MnWN2 (P63/mmc) was studied in r2SCAN, where its net moment equals 0.00 μB per atom.
Within r2SCAN, CuGaSi2P4 (No. 82) is found to have a net moment of 0.00 μB per atom.
zinc aluminate (No. 160) was studied in HSE06, where its net moment equals 0.00 μB per atom.
Sr2Ca4Bi2MgSiO6 (Cmcm) was studied in r2SCAN, where its net moment equals 0.00 μB per atom.
Li2Sr3(O2)4 (No. 12) was studied in HSE06, where its net moment equals 0.00 μB per atom.
Ce2Y (No. 191) was studied in r2SCAN, where its net moment equals 1.00 μB per atom.
Within r2SCAN, Zr3NiBi7 (No. 62) is found to have a net moment of 0.00 μB per atom.
Fe7Ge4 (Cmcm) was studied in r2SCAN (remark: the magnetic order is undecided), where its net moment equals 1.14 μB per atom.
MgZr8Al2Pb3SnN4 (No. 156) was studied in r2SCAN, where its net moment equals 0.00 μB per atom.
Within HSE06, Cd4Te3Se (I-42m) is found to have a net moment of 0.00 μB per atom.
Within HSE06, RuSO4 (No. 63) is found to have a net moment of 0.00 μB per atom.
CrFe2 (No. 164) was studied in r2SCAN, where its net moment equals 1.35 μB per atom.
CuPt-ordered InGaP2 was studied in r2SCAN, where its net moment equals 0.00 μB per atom.
Within r²SCAN+U+rVV10, NiV2F12 (No. 148) (remark: the magnetic order is undecided) is found to have a net moment of 0.00 μB per atom.
ScPdSn (F-43m) was studied in LDA, where its net moment equals 0.00 μB per atom.
Within r²SCAN+rVV10, CuNi2Te2 (No. 25) is found to have a net moment of 0.00 μB per atom.